Simulation summary

According to ωB97M(2)//PBE0-D3(BJ), the gas-phase reaction VCl4 + H2O → VCl3(OH) + HCl (remark: not checked against measurements; the barrier from the reactants' complex may be much higher) has an enthalpy of activation, ΔH‡, at T = 298 K for a single step, with separated reactants as the zero of enthalpy of 46.0 kJ mol⁻¹.
At the PW6B95-D3(BJ)//ωB97X-D3(BJ) level, the gas-phase formation of Ir(CH3)(CO)4 and AlH(CH3)2 from IrH(CO)4 and Al(CH3)3 via ligand exchange (remark: not checked against measurements) shows an activation enthalpy at 298 K relative to the separated reactants on the singlet surface of 163.0 kJ mol⁻¹.
At the ωB97M(2)//PBE0-D3(BJ) level, the gas-phase reaction Si2H6 → SiH3SiH + H2 (remark: the same calculation in ωB97M-V missed its lab check on main-group barriers; the saddle lies below the separated products) shows an enthalpy of activation at 298 K for a single step of 217.2 kJ mol⁻¹.
At the PBE0-D3(BJ) level, the gas-phase reaction CH3CH(CH3)NH2 → CH3CHCH2 + NH3 (remark: the same calculation in ωB97M-V missed its lab check on main-group barriers) shows an enthalpy of activation at 298 K for a single step of 278.2 kJ mol⁻¹ and a transition-state entropy relative to reactants at 298 K and 1 bar, one step of 7 J/(mol K).
According to ωB97M-V//ωB97X-D3(BJ), the gas-phase silylation reaction InF3 + SiH4 → In(SiH3)F2 + HF (remark: not checked against measurements) has an activation enthalpy at 298 K relative to the separated reactants on the singlet surface of 86.3 kJ mol⁻¹.
At the CCSD(T)//PBE0-D3(BJ) level, the gas-phase reaction GaH2(OiPr) → GaH2(OH) + propene (remark: not checked against measurements) shows a ΔH‡ (298 K), one step of 261.0 kJ mol⁻¹.
According to r²SCAN-D4//PBE0-D3(BJ), the gas-phase reaction AlH2(OH) → AlH + H2O (remark: not checked against measurements) has a ΔH‡ (298 K), one step of 294.0 kJ mol⁻¹.
According to ωB97M(2)//PBE0-D3(BJ), the gas-phase reaction NbEt5 + NH3 → NbEt4(NH2) + C2H6 (remark: not checked against measurements; the barrier from the reactants' complex may be much higher) has an enthalpy of activation, ΔH‡, at T = 298 K for a single step, with separated reactants as the zero of enthalpy of 52.2 kJ mol⁻¹.
According to r²SCAN-D4//ωB97X-D3(BJ), the gas-phase silylation Ru(dmpd)2 + SiH4 → Ru(SiH3)(dmpd) + Hdmpd (Hdmpd: 2,4-dimethyl-1,3-pentadiene, dmpd: 2,4-dimethylpentadienyl) (remark: not checked against measurements; the saddle lies below the separated products; part of the path wasn't followed, so the barrier may be higher) has an activation enthalpy at 298 K relative to the separated reactants on the singlet surface of 49.5 kJ mol⁻¹.
At the r²SCAN-D4//ωB97X-D3(BJ) level, the gas-phase reaction Si(OCH3)3(CH2CH2CH3) + HOSiH2OSiH2OH → Si(OCH3)2(CH2CH2CH3)(OSiH2OSiH2OH) + CH3OH (second reactant: a molecular model of a pair of neighbouring silanols; surface modeled: silica) (remark: not checked against measurements; a proton relay through the neighboring OH wasn't searched, and can be far lower) shows an activation enthalpy at 298 K relative to the separated reactants on the singlet surface of 43.3 kJ mol⁻¹.
At the r²SCAN-D4//ωB97X-D3(BJ) level, the gas-phase reaction MoCl5 + Si(OCH3)(OSiH3)3 → Mo(CH3O)Cl4 + SiCl(OSiH3)3 (second reactant: a molecular model of a methoxy group; surface modeled: silica) (remark: not checked against measurements) shows a 298 K activation enthalpy for the doublet channel measured from the separated-reactant asymptote of 29.8 kJ mol⁻¹.
At the r²SCAN-D4//ωB97X-D3(BJ) level, the gas-phase formation of TiHCl3 and SiH3SiH2Cl from TiCl4 and Si2H6 via ligand exchange (remark: not checked against measurements) shows an activation enthalpy at 298 K relative to the separated reactants on the singlet surface of 116.2 kJ mol⁻¹.
At the r²SCAN-D4//PBE0-D3(BJ) level, the gas-phase reaction SnEt4 + H2O → SnEt3(OH) + C2H6 (remark: not checked against measurements; the barrier from the reactants' complex may be much higher) shows an enthalpy of activation, ΔH‡, at T = 298 K for a single step, with separated reactants as the zero of enthalpy of 113.6 kJ mol⁻¹.
According to r²SCAN-D4//PBE0-D3(BJ), the gas-phase reaction Sr(dmap)2 + H2O → Sr(OH)(dmap) + Hdmap (dmap: 1-dimethylamino-2-propoxo) (remark: not checked against measurements; the saddle lies below the separated products; the reactants first form a complex; the barrier from the reactants' complex may be much higher) has an enthalpy of activation, ΔH‡, at T = 298 K for a single step, with separated reactants as the zero of enthalpy of -97.1 kJ mol⁻¹.
According to r²SCAN-D4//PBE0-D3(BJ), the gas-phase reaction RhCl3 + SiH4 → RhHCl2 + SiH3Cl (remark: not checked against measurements; a ground state's spin is unsure; the reactants first form a complex; the products need a change of spin; a lower saddle may have been missed; oxidative addition wasn't searched) has an enthalpy of activation, ΔH‡, at T = 298 K for a single step, with separated reactants as the zero of enthalpy of -66.9 kJ mol⁻¹.
At the PW6B95-D3(BJ)//ωB97X-D3(BJ) level, the gas-phase oxidative addition Ru(cod)(CO)2 + NH3 → RuH(NH2)(cod)(CO)2 (cod: 1,5-cyclooctadiene) (remark: the same calculation in ωB97M-V missed its lab check on activation energies) shows an activation enthalpy at 298 K relative to the separated reactants on the singlet surface of 92.6 kJ mol⁻¹.